Q: What does PBEsol ΔSCF on r2SCAN+rVV10 geometries give for a C atom (bonded to H, C and N; C-C 1.36 Å, C-N 1.38 Å) of intact adsorbed imidazole on (0001) face of ruthenium with 25% of its hcp hollows filled by oxygen in a 2×2 superstructure (0.99 nm⁻² coverage) (remark: its lab check passed, but had no case like this)?
A: The Fermi-referenced C 1s XPS binding energy calibrated to a single measured peak is 285.27 eV.

Q: What does HSE06 ΔSCF on r2SCAN+rVV10 geometries give for a C atom (bonded to 3 H and C; one of 2 alike) of intact adsorbed acetone on unpassivated silicon (100) in the p(2×2) tilted-dimer structure (0.85 nm⁻² coverage)?
A: The C 1s BE (vs. E_vac of the adsorbate-free surface, one-point calibration to experiment) is 289.44 eV.

Task: estimate the PBEsol ΔSCF on r2SCAN+rVV10 geometries result for a C atom (in C4H11OSi; bonded to 3 H and C) of the adsorbed product of the step O-H* + SiMe3(OEt) → O-SiMe2(OEt)* + CH4 on OH-terminated α-cristobalite SiO₂(101) bearing 4.9 single Si–OH groups per square nanometer (0.61 nm⁻² coverage) (remark: its lab check passed, but had no case like this; the product may have lower forms).
Answer: C 1s BE (vs. E_vac of the adsorbate-free surface, one-point calibration to experiment) 290.70 eV

Q: What does r2SCAN ΔSCF on r2SCAN+rVV10 geometries give for a C atom (in C3H5O; bonded to 2 H and 2 C) of reacted EtCOOH (split into C3H5O (on Ir and O) and OH (on Ir)) on Ir(111)-(2×2) with 0.25 ML of O in fcc sites (0.98 nm⁻² coverage) (remark: its lab check passed, but had no case like this; other products may be lower)?
A: The Fermi-referenced C 1s XPS binding energy calibrated to a single measured peak is 284.61 eV.

Q: What does RPBE ΔSCF on r2SCAN+rVV10 geometries give for a C atom (bonded to O, and to 3 Mo of the surface) of intact adsorbed CO on clean (110) surface of molybdenum (0.89 nm⁻² coverage)?
A: The Fermi-referenced C 1s XPS binding energy calibrated to a single measured peak is 284.59 eV.

Task: estimate the HSE06 ΔSCF on r2SCAN+rVV10 geometries result for a C atom (bonded to 2 C and N) of intact adsorbed aniline on amorphous HfO₂ with 6.7 OH groups/nm² (0.84 nm⁻² coverage) (remark: its lab check passed, but had no case like this; one small patch, and a learned potential made the glass).
Answer: C 1s BE (vs. E_vac of the adsorbate-free surface, one-point calibration to experiment) 290.64 eV

Q: What does r2SCAN ΔSCF on r2SCAN+rVV10 geometries give for a C atom (bonded to 3 H and S) of intact adsorbed MeSH on clean α-Al₂O₃(0001) slab (0.73 nm⁻² coverage) (remark: its lab check passed, but had no case like this)?
A: The C 1s BE (vs. E_vac of the adsorbate-free surface, one-point calibration to experiment) is 291.37 eV.

Q: What does r2SCAN ΔSCF on r2SCAN+rVV10 geometries give for a C atom (bonded to 3 H and C; one of 2 alike) of intact adsorbed iPrOH on clean RuAl(110) (1.00 nm⁻² coverage) (remark: its lab check passed, but had no case like this)?
A: The Fermi-referenced C 1s XPS binding energy calibrated to a single measured peak is 284.79 eV.

Task: estimate the r2SCAN ΔSCF on r2SCAN+rVV10 geometries result for a C atom (bonded to 3 H and In; one of 2 alike) of intact adsorbed InMe3 on bare NiSi(010), in the setting Pnma, whose b is the shortest axis (coverage 0.89 per nm²) (remark: its lab check passed, but had no case like this; the thin slab distorts; the surface is metastable, as it has a lower form; partly dissociated, with a bond stretched by over 18%; at best metastable, as a reacted form is lower).
Answer: Fermi-referenced C 1s XPS binding energy calibrated to a single measured peak 283.27 eV

Task: estimate the r2SCAN ΔSCF on r2SCAN+rVV10 geometries result for a C atom (in C4F5; bonded to 2 C and F; C-C 1.33 to 1.43 Å, C-F 1.37 Å) of reacted hexafluorobutadiene (split into C4F5 (on N) and F (on Si)) on non-crystalline Si₃N₄ functionalized with NH₂ at 4.3 groups/nm² and NH at 4.3 groups/nm² (0.86 nm⁻² coverage) (remark: its lab check passed, but had no case like this; one small patch, and a learned potential made the glass; the surface is metastable, as it has a lower form; other products may be lower; less sure, as electrons probably drifted into a level that the hole pulls down).
Answer: C 1s BE (vs. E_vac of the adsorbate-free surface, one-point calibration to experiment) 291.48 eV